According to rVV10, a 2D sheet of AgBSe2 in P-1 (1-layer) has a mean electron effective mass of 0.51 m_e.
According to HSE06+D3(BJ), a 2D sheet of Zr2Pt3Se10 in C2/m (1-layer) (remark: doubtful) has a mean electron effective mass of 0.45 m_e.
According to DFT (LDA), MgCd3STe3 in R3m has a mean electron effective mass of 0.08 m_e.
According to DFT (r2SCAN), LaSbO4 in I4_1/a has a mean electron effective mass of 0.48 m_e.
At the WC level, Al2SiSe in I-42d shows a mean electron effective mass of 0.36 m_e.
According to hybrid DFT (HSE06), In6NP4As in R3 has a mean electron effective mass of 0.05 m_e.
According to r²SCAN+D4, a 2D sheet of AlPS4 in C2/m (1-layer) has a mean electron effective mass of 0.47 m_e.
According to WC, Mg2SnGe2O8 in C2/m has a mean electron effective mass of 0.29 m_e.
According to OFR2, Ag2BiSbO2S2 in Imma has a mean electron effective mass of 0.27 m_e.
According to DFT (r2SCAN), Ca2TeCl2 in P-3m1 has a mean electron effective mass of 0.55 m_e.
According to r²SCAN+D4, InGaAl3P5 in Imm2 (remark: doubtful) has a mean electron effective mass of 0.34 m_e.
According to DFT-PBEsol, PbCd3Se3S in Cm has a mean electron effective mass of 0.27 m_e.
At the WC level, Cd3HgS4 in Amm2 shows a mean electron effective mass of 0.08 m_e.
At the DFT (r2SCAN) level, Cs2AgBiCl6 in I4/m shows a mean electron effective mass of 0.40 m_e.
At the DFT-PBEsol level, Sr2SiO4 in Fddd shows a mean electron effective mass of 0.42 m_e.
According to DFT-PBEsol, Pb5MgSe3S3 in P4/mmm (remark: doubtful: the gap is so narrow that the bands may be inverted) has a mean electron effective mass of 0.21 m_e.
According to rev-vdW-DF2, ZnCoTe2O6 in P2_1/c has a mean electron effective mass of 4.01 m_e.
At the DFT (r2SCAN) level, Cd2TaNbO7 in Cm shows a mean electron effective mass of 0.72 m_e.
At the SCAN+rVV10 level, Bi2SeO6 in Ccce shows a mean electron effective mass of 0.47 m_e.
At the HSEsol level, Cs2AgAuCl4F2 in Fmmm shows a mean electron effective mass of 1.13 m_e.
According to DFT (r2SCAN), KMgSbCl6 in P312 has a mean electron effective mass of 1.40 m_e.
At the DFT (r2SCAN) level, Cs3Ag3AsP in R3m (remark: doubtful) shows a mean electron effective mass of 0.45 m_e.
At the r²SCAN+rVV10 level, SnInS2Br in P21/m shows a mean electron effective mass of 0.46 m_e.
According to r²SCAN+rVV10, a 2D sheet of YHBrI in P-3m1 (2L) has a mean electron effective mass of 1.46 m_e.
According to DFT (r2SCAN), Ba2Sr2Bi2S in I4/mmm has a mean electron effective mass of 0.26 m_e.
According to HSE12, HfS2 in R-3m has a mean electron effective mass of 0.53 m_e.
At the hybrid DFT (HSE06) level, MgHgSi2P4 in I-4 shows a mean electron effective mass of 0.33 m_e.
At the rev-vdW-DF2 level, a 2D sheet of WSSe in Pmma (4L) (remark: doubtful) shows a mean electron effective mass of 0.46 m_e.
At the DFT-PBEsol level, Sc4SbAs3O12 in R3m shows a mean electron effective mass of 0.93 m_e.
At the TASK level, WMoS2Te2 in Pm (remark: doubtful) shows a mean electron effective mass of 0.67 m_e.
At the HLE17 level, Rb8SeSTe2 in P2/m shows a mean electron effective mass of 0.40 m_e.
At the r²SCAN+D3(BJ) level, Ca2SCl2 in R-3m shows a mean electron effective mass of 0.80 m_e.